Computed values

With MACE-MPA-0 (machine-learned potential), we obtain for Al2BInNP3 (space group Cm, monoclinic) a shear modulus (Hill average) of 32.69 GPa, a Young's modulus (Hill average) of 85.69 GPa, a highest zone-centre vibration of the computed cell of 644.1 cm⁻¹, an energy of mixing from Al3BNP3 and In3BNP3 in the Cm structure of -28.46 meV/atom, a Poisson's ratio (Hill average) of 0.311 and a longitudinal speed of sound in a polycrystal of 5.852 km/s.